Crystal  Symmetry  System  Method  Remark  Result
TaWMo2  -  (010) film, about 9 Å thick (on the ordered crystal's own axes), with Nb for the outermost Mo  DFT-r2SCAN  -  electronic DOS in a window of about ±0.2 eV centered on the Fermi energy 0.685 states/eV per atom
gold tin antimonide (AuSn3Sb)  P2_1/c  (001) face, 17.8 Å thick film  DFT-r2SCAN  doubtful  electronic DOS in a window of about ±0.2 eV centered on the Fermi energy 0.423 states/eV per atom
Mg4Ag5Zn  -  (110) film, about 9 Å thick  optB88-vdW  doubtful  electronic DOS in a window of about ±0.2 eV centered on the Fermi energy 0.361 states/eV per atom
intermetallic Sc2In3  P4/m  (110) face, 10.0 Å thick film  r²SCAN+SOC  -  electronic DOS in a window of about ±0.2 eV centered on the Fermi energy 0.722 states/eV per atom
platinum silicide (PtSi2)  Pnnm  -  TM  -  electronic DOS in a window of about ±0.2 eV centered on the Fermi energy 0.338 states/eV per atom
intermetallic Mn4FePtNi4  -  (110) surface slab, about 9 Å thick, orientation given in the ordered crystal's axes, with chromium in place of the outermost manganese  HISS  -  electronic DOS in a window of about ±0.2 eV centered on the Fermi energy 0.221 states/eV per atom; spin polarization around the Fermi energy 1.77 %; largest local magnetic moment (spin contribution) 4.244 μB
B2 ScAg  -  (110) face, 12.0 Å thick film  DFT-PBEsol  -  electronic DOS in a window of about ±0.2 eV centered on the Fermi energy 0.962 states/eV per atom
Nb3Br8  P-3m1  sheet, 2 layers  HSE06+D3(BJ)  -  electronic DOS in a window of about ±0.2 eV centered on the Fermi energy 0.483 states/eV per atom
MoCoGa  I4mm  (100) surface, 11.0 Å film  DFT-HSE06  -  electronic DOS in a window of about ±0.2 eV centered on the Fermi energy 0.394 states/eV per atom; spin polarization around the Fermi energy -9.45 %; largest local magnetic moment (spin contribution) 1.913 μB
CrGeO4  I41md  (110) surface, 6.6 Å film  DFT-HSE06  doubtful: the run may have ended in a false, metastable or unconverged electronic or spin state  electronic DOS in a window of about ±0.2 eV centered on the Fermi energy 0.258 states/eV per atom; spin polarization around the Fermi energy 100 %; largest local magnetic moment (spin contribution) 2.437 μB
intermetallic MgHf2Ni2  -  (100) surface slab, about 7 Å thick, orientation given in the ordered crystal's axes, with scandium in place of the outermost hafnium  rev-vdW-DF2  -  electronic DOS in a window of about ±0.2 eV centered on the Fermi energy 0.814 states/eV per atom
intermetallic Pd4Au3In2  C2/m  (100) face, 8.3 Å thick film  DFT-r2SCAN  -  electronic DOS in a window of about ±0.2 eV centered on the Fermi energy 0.439 states/eV per atom
intermetallic MgAg2Cu  I-4m2  (100) face, 3.9 Å thick film  DFT-HSE06  -  electronic DOS in a window of about ±0.2 eV centered on the Fermi energy 0.338 states/eV per atom
zirconium copper germanide (Zr2CuGe4)  Cmcm  (001) face, 7.5 Å thick film  DFT-PBEsol  -  electronic DOS in a window of about ±0.2 eV centered on the Fermi energy 0.487 states/eV per atom
tungsten titanium oxide (WTi2O6)  -  (10-10) surface slab, thickness t ≈ 13 Å (ordered-cell indices)  MS0  -  electronic DOS in a window of about ±0.2 eV centered on the Fermi energy 0.500 states/eV per atom; spin polarization around the Fermi energy 10.49 %; largest local magnetic moment (spin contribution) 0.669 μB
intermetallic Ni3Cu  C2/m  (010) face, 6.2 Å thick film  DFT-PBEsol  -  electronic DOS in a window of about ±0.2 eV centered on the Fermi energy 1.556 states/eV per atom; spin polarization around the Fermi energy -69.50 %; largest local magnetic moment (spin contribution) 0.699 μB
intermetallic CuAl5  P4/mmm  (101) face, 10.9 Å thick film  DFT-r2SCAN  doubtful  electronic DOS in a window of about ±0.2 eV centered on the Fermi energy 0.347 states/eV per atom
lanthanum tin oxide (La4Sn2O)  I4/mmm  (100) face, 4.8 Å thick film  DFT-r2SCAN  -  electronic DOS in a window of about ±0.2 eV centered on the Fermi energy 1.122 states/eV per atom
intermetallic Ba3MgAg2  P4/mmm  -  DFT-HSE06  -  electronic DOS in a window of about ±0.2 eV centered on the Fermi energy 0.900 states/eV per atom
cesium tantalum bromide (Cs2TaBr6)  Fm-3m  -  DFT-r2SCAN  -  electronic DOS in a window of about ±0.2 eV centered on the Fermi energy 1.163 states/eV per atom
intermetallic BaCaZn  P4/nmm  (110) face, 5.4 Å thick film  DFT-PBEsol  -  electronic DOS in a window of about ±0.2 eV centered on the Fermi energy 1.095 states/eV per atom
Al8Si  I4/mmm  (101) surface, 14.4 Å film  DFT-PBEsol  doubtful  electronic DOS in a window of about ±0.2 eV centered on the Fermi energy 0.465 states/eV per atom
La2PtPd  R-3m  -  DFT-r2SCAN  -  electronic DOS in a window of about ±0.2 eV centered on the Fermi energy 0.520 states/eV per atom; ⟨v_F⟩ 5.019 10⁵ m/s
intermetallic Sc3TiIr4  P4/mmm  (110) face, 8.7 Å thick film  BLYP  -  electronic DOS in a window of about ±0.2 eV centered on the Fermi energy 0.708 states/eV per atom